First-principles data

| Crystal | Space group | System | Method | Remark | Result | measured |
|---|---|---|---|---|---|---|
| Si4TiZr7 | Amm2, #38 | - | PBEsol | - | mean density of states in a window of roughly ±0.4 eV centred on EF 0.617 states/eV per atom; energy of mixing ΔE_mix (reference states: Zr2Si and Ti2Si, both in space group I4/mcm) 18.65 meV per atom | - |
| InPtRhSc (100) | I-4m2, #119 | 12.8 Å thick film | r²SCAN | - | vacuum work function 4.01 eV | - |
| As2In2ORb2 | C2/m, #12 | - | PBEsol | - | lowest zone-center optical phonon frequency (negative if imaginary) 57.77 cm⁻¹ | - |
| CaF2 | P-62m | - | r2SCANh | - | calculated maximum bandgap in the neighbourhood of the Fermi energy 8.920 eV; calculated gap between the highest occupied and lowest unoccupied levels 8.920 eV | CaF2 (fluorite, Fm-3m): band gap 12.0 eV |
| AgIrO6Pt2 | R3, #146 | - | r2SCAN+D3(BJ)-ATM | - | E_f -0.41 eV per atom | - |
| AgCrSrTe3 (010) | P2_1/m, #11 | 6.3 Å thick film | r2SCAN+rVV10 | doubtful: it includes the strain energy of another functional's geometry | γ_surf 0.76 J/m^2 | - |
| FN5Y6 (010) | C2/m, #12 | 15.5 Å thick film | AM05 | - | mean density of states in a window of roughly ±0.2 eV centred on EF 0.241 states/eV per atom | - |
| Al2CuIr | Cmme, #67 | neutral aluminum vacancy (V(Al)) (14-fold site), 32 atoms per supercell, pure elements as reference | HSE06 | doubtful: it includes the strain energy of another functional's geometry | formation energy 3.14 eV | - |
| Hg2Mg3SSe5Zn | Cm, #8 | - | PBEsol | - | atomic volume 25.8 Å³/atom | - |
| Pb3S4SeSn2 | I4mm, #107 | - | LDA | doubtful: the k-points may have missed a band edge, or a crossing of bands | calculated gap between the highest occupied and lowest unoccupied levels 0.075 eV | - |
| Ga2In2Sb2Te9 | C2/m, #12 | - | r2SCAN+rVV10 | - | calculated energy gap 0.00 eV | - |
| D024 Pt3Ti | P6_3/mmc, #194 | substitutional gold on the platinum site (Au(Pt)) (site 1 of 2), 8.33% Au doping | r²SCAN | - | mean density of states in a window of roughly ±0.4 eV centred on EF 0.555 states/eV per atom | - |
| Co7Fe5 | P3m1, #156 | - | SevenNet-l3i5 (machine-learned potential) | - | B0 226 GPa | - |
| MgBi2O6 | P42/mnm | Au substituting for Mg, 1 in 4 | rVV10 | - | largest on-site spin moment 0.397 μB | - |
| Cs6KNaS4 | I-42m | - | PET-MAD-S 1.6 (machine-learned potential) | - | atomic volume 41.7 Å³/atom | - |
| Al8CoRu7 | Cmmm, #65 | neutral aluminum vacancy (V(Al)) (next to 8 Ru), 32 atoms per supercell, pure elements as reference | vdW-DF-C09 | doubtful: it includes the strain energy of another functional's geometry | formation energy 4.63 eV | - |
| IrKS2 (11-20) | R-3m, #166 | 7.4 Å thick film | HSEsol | - | calculated minimum direct band gap 1.420 eV | - |
| KAcSeTe | R3m | - | PBEsol | - | Debye characteristic temperature from elastic data 173.6 K | - |
| Ge8IrNi2PtZr4 | Cm, #8 | - | r²SCAN | doubtful: it includes the strain energy of another functional's geometry | energy of mixing ΔE_mix (reference states: Zr2PtNiGe4 and Zr2IrNiGe4, both in space group Pm) -3.351 meV per atom | - |
| Cu2La4O | I4/mmm, #139 | - | PBEsol | - | c33 102.2 GPa; c44 14.97 GPa; Poisson's ratio (Hill) 0.350; polycrystalline P-wave velocity 3.770 km/s; shear sound speed (polycrystalline) 1.809 km/s; Debye characteristic temperature from elastic data 208.5 K | - |
| CoP2RuSc (100) | I-4m2, #119 | 5.7 Å thick film | r²SCAN | - | γ_surf 2.00 J/m^2 | - |
| Ga2Al2PAs3 | Pmm2 | neutral As vacancy (site 2 of 2), 32-atom cell | PBEsol | doubtful | calculated maximum bandgap in the neighbourhood of the Fermi energy 0.619 eV | - |
| Cd2S2SeSn (11-20) | P3m1, #156 | 7.9 Å thick film | HSE06 | - | E_vac − E_VBM 4.97 eV | - |
| AuLaNiSn2 | Cmme, #67 | substitutional bismuth on the tin site (Bi(Sn)) (5-fold site), site fraction 1/12 | PET-MAD-S 1.6 (machine-learned potential) | - | substitutional energy 0.40 eV | - |